Computed values

compound  system  functional  conduction band minimum below the vacuum level [eV]
tin monosulfide (SnS)  two-dimensional structure  r²SCAN  3.0